First-principles data

Within CCSD(T) with measured sublimation enthalpies, Ru(CH2CHCHCH2)(CO)3 (g) + 2 N2H4 (g) = Ru (s) + 4 HCN (g) + 3 CO (g) + 5 H2 (g) is found to have a ΔH(298 K) of reaction of 4.05 eV.
the reaction Ir(MeCp)(cod)(g) + 7 N2H4(g) → Ir(s) + 14 HCN(g) + 33/2 H2(g) (cod: 1,5-cyclooctadiene) was studied in CCSD(T) with measured sublimation enthalpies, where its ΔH(298 K) of reaction equals 10.33 eV.
Within ωB97M-V with measured sublimation enthalpies and rev-vdW-DF2's formation energy of the solid, the reaction Ti(N(CH3)2)2Cl2(g) + 3 Al(CH3)3(g) → Al3Ti(s) + 2 CH3NCH2(g) + 9/2 C2H6(g) + 2 HCl(g) (remark: this method missed its lab check) is found to have a ΔH(298 K) of reaction of 1.55 eV.
Within ωB97M(2) with measured sublimation enthalpies, the reaction RhCl(PF3)2(g) + 2 N2O(g) → Rh(s) + 2 POF3(g) + 1/2 Cl2(g) + 2 N2(g) (remark: the same calculation in ωB97M-V missed its lab check) is found to have a ΔH(298 K) of reaction of -6.90 eV.